Calculated properties

We ran G0W0@r2SCAN (with r2SCAN's spin-orbit coupling added) on monoclinic Bi₃InS₆ (space group P2₁/m) and found that its computed least direct gap by G0W0 with spin-orbit coupling is 1.87 eV and its computed excess of the least direct gap over the band gap by G0W0 with spin-orbit coupling is 0.12 eV. When B1 MgS is calculated with G0W0@r2SCAN, the computed least direct gap by G0W0 with spin-orbit coupling is 5.69 eV and the computed excess of the least direct gap over the band gap by G0W0 with spin-orbit coupling is 0.92 eV. When orthorhombic Mg₂HgSe₃ (space group Cmc2₁) is calculated with G0W0@r2SCAN (with r2SCAN's spin-orbit coupling added), the computed least direct gap by G0W0 with spin-orbit coupling is 2.76 eV and the computed excess of the least direct gap over the band gap by G0W0 with spin-orbit coupling is 0.00 eV. When monoclinic Mg₂ZnTe₃ (space group Cc) is calculated with G0W0@r2SCAN (with r2SCAN's spin-orbit coupling added), the computed least direct gap by G0W0 with spin-orbit coupling is 3.28 eV and the computed excess of the least direct gap over the band gap by G0W0 with spin-orbit coupling is 0.00 eV. When orthorhombic AgMgGaSe₃ (space group C222₁) is calculated with G0W0@r2SCAN (with r2SCAN's spin-orbit coupling added), the computed least direct gap by G0W0 with spin-orbit coupling is 2.29 eV and the computed excess of the least direct gap over the band gap by G0W0 with spin-orbit coupling is 0.00 eV. When orthorhombic LiGaSe₂ is calculated with G0W0@r2SCAN (with r2SCAN's spin-orbit coupling added), the computed least direct gap by G0W0 with spin-orbit coupling is 3.67 eV and the computed excess of the least direct gap over the band gap by G0W0 with spin-orbit coupling is 0.00 eV. When tetragonal AgZn₂AlSe₄ (space group I4̄2m) is calculated with G0W0@r2SCAN (with r2SCAN's spin-orbit coupling added), the computed least direct gap by G0W0 with spin-orbit coupling is 2.44 eV and the computed excess of the least direct gap over the band gap by G0W0 with spin-orbit coupling is 0.00 eV. We ran G0W0@r2SCAN (with r2SCAN's spin-orbit coupling added) on cubic Na₂WO₄ (space group Fd3̄m) and found that its computed least direct gap by G0W0 with spin-orbit coupling is 7.85 eV and its computed excess of the least direct gap over the band gap by G0W0 with spin-orbit coupling is 0.00 eV. We ran G0W0@r2SCAN (with r2SCAN's spin-orbit coupling added) on MgZn2S3 (space group Imm2) and found that its computed least direct gap by G0W0 with spin-orbit coupling is 4.09 eV and its computed excess of the least direct gap over the band gap by G0W0 with spin-orbit coupling is 0.00 eV. When Sr8As5Cl (space group I-4) is calculated with G0W0@r2SCAN (with r2SCAN's spin-orbit coupling added), the computed least direct gap by G0W0 with spin-orbit coupling is 2.12 eV and the computed excess of the least direct gap over the band gap by G0W0 with spin-orbit coupling is 0.00 eV. We ran G0W0@r2SCAN (with r2SCAN's spin-orbit coupling added) on BaTiO3 (space group Amm2) and found that its computed least direct gap by G0W0 with spin-orbit coupling is 4.25 eV and its computed excess of the least direct gap over the band gap by G0W0 with spin-orbit coupling is 0.37 eV. When orthorhombic CdAlSbS (space group Pca2₁) is calculated with G0W0@r2SCAN (with r2SCAN's spin-orbit coupling added), the computed least direct gap by G0W0 with spin-orbit coupling is 2.04 eV and the computed excess of the least direct gap over the band gap by G0W0 with spin-orbit coupling is 0.00 eV. When K2HfSe3 (space group C2/m) is calculated with G0W0@r2SCAN (with r2SCAN's spin-orbit coupling added), the computed least direct gap by G0W0 with spin-orbit coupling is 3.52 eV and the computed excess of the least direct gap over the band gap by G0W0 with spin-orbit coupling is 0.23 eV. When kesterite Ag₂ZnSiSe₄ is calculated with G0W0@r2SCAN (with r2SCAN's spin-orbit coupling added), the computed least direct gap by G0W0 with spin-orbit coupling is 2.08 eV and the computed excess of the least direct gap over the band gap by G0W0 with spin-orbit coupling is 0.00 eV. We ran G0W0@r2SCAN (with r2SCAN's spin-orbit coupling added) on K2(SeH)Br (space group P21/m) and found that its computed least direct gap by G0W0 with spin-orbit coupling is 5.62 eV and its computed excess of the least direct gap over the band gap by G0W0 with spin-orbit coupling is 0.00 eV. When monoclinic InSbS₄ (space group P2/m) is calculated with G0W0@r2SCAN (with r2SCAN's spin-orbit coupling added), the computed least direct gap by G0W0 with spin-orbit coupling is 1.59 eV and the computed excess of the least direct gap over the band gap by G0W0 with spin-orbit coupling is 0.35 eV. When monoclinic Ba₂SnTe₃ (space group C2/c) is calculated with G0W0@r2SCAN (with r2SCAN's spin-orbit coupling added), the computed least direct gap by G0W0 with spin-orbit coupling is 2.60 eV and the computed excess of the least direct gap over the band gap by G0W0 with spin-orbit coupling is 0.02 eV. We ran G0W0@r2SCAN (with r2SCAN's spin-orbit coupling added) on Ag2Ga2SeS3 (space group C2) and found that its computed least direct gap by G0W0 with spin-orbit coupling is 2.10 eV and its computed excess of the least direct gap over the band gap by G0W0 with spin-orbit coupling is 0.00 eV. When ilmenite-type ZnTiO3 (space group R-3) is calculated with G0W0@r2SCAN (with r2SCAN's spin-orbit coupling added), the computed least direct gap by G0W0 with spin-orbit coupling is 5.09 eV and the computed excess of the least direct gap over the band gap by G0W0 with spin-orbit coupling is 0.02 eV. When rhombohedral Hg₃In₂Se₃S₃ (space group R3) is calculated with G0W0@r2SCAN (with r2SCAN's spin-orbit coupling added), the computed least direct gap by G0W0 with spin-orbit coupling is 1.16 eV and the computed excess of the least direct gap over the band gap by G0W0 with spin-orbit coupling is 0.00 eV. We ran G0W0@r2SCAN (with r2SCAN's spin-orbit coupling added) on ZnIn2SnP4 (space group I-4) and found that its computed least direct gap by G0W0 with spin-orbit coupling is 1.44 eV and its computed excess of the least direct gap over the band gap by G0W0 with spin-orbit coupling is 0.00 eV. When tetragonal PbTiO₃ (space group P4mm) is calculated with G0W0@r2SCAN (with r2SCAN's spin-orbit coupling added), the computed least direct gap by G0W0 with spin-orbit coupling is 4.01 eV and the computed excess of the least direct gap over the band gap by G0W0 with spin-orbit coupling is 0.53 eV. We ran G0W0@r2SCAN (with r2SCAN's spin-orbit coupling added) on triclinic BiZrO₄ (space group P1̄) and found that its computed least direct gap by G0W0 with spin-orbit coupling is 2.34 eV and its computed excess of the least direct gap over the band gap by G0W0 with spin-orbit coupling is 0.00 eV. When orthorhombic LiSrYS₃ (space group Pnma) is calculated with G0W0@r2SCAN (with r2SCAN's spin-orbit coupling added), the computed least direct gap by G0W0 with spin-orbit coupling is 3.64 eV and the computed excess of the least direct gap over the band gap by G0W0 with spin-orbit coupling is 0.00 eV.